Computed values

- Ti₂FeIr₂CuGa₂ in P4̄m2, #115: r²SCAN first-neighbor distance r(Ti–Fe) 2.60 Å, first-neighbor distance r(Ti–Ir) 2.60 Å, first-neighbor distance r(Fe–Ga) 2.61 Å, first-neighbor distance r(Ir–Ga) 2.61 Å, first-neighbor distance r(Cu–Ga) 2.62 Å
- Y₂Rh₆BC in Fm3̄m, #225: r²SCAN first-neighbor distance r(Rh–C) 2.06 Å, first-neighbor distance r(Rh–B) 2.11 Å, first-neighbor distance r(Y–Rh) 2.94 Å
- Ca2AlSi in P21/m: r²SCAN first-neighbor distance r(Al–Si) 2.53 Å, first-neighbor distance r(Ca–Si) 3.14 Å
- KHg2F8 in P-1: r²SCAN first-neighbor distance r(Hg–F) 1.97 Å, first-neighbor distance r(K–F) 2.77 Å
- lithium hafnium iridium oxide (Li₄HfIrO₆) in C2, #5: r²SCAN first-neighbor distance r(Ir–O) 2.01 Å, first-neighbor distance r(Li–O) 2.04 Å, first-neighbor distance r(Hf–O) 2.07 Å
- K₃AsF₆ in P2₁/c, #14: r²SCAN first-neighbor distance r(As–F) 2.06 Å, first-neighbor distance r(K–F) 2.56 Å
- Ti₂GeSi₃ in C222₁, #20: r²SCAN shortest Si–Si distance 2.51 Å, first-neighbor distance r(Ti–Si) 2.56 Å, first-neighbor distance r(Ti–Ge) 2.57 Å
- CaLaGa4 in Immm: r²SCAN shortest Ga–Ga distance 2.46 Å, first-neighbor distance r(Ca–Ga) 3.26 Å, first-neighbor distance r(La–Ga) 3.29 Å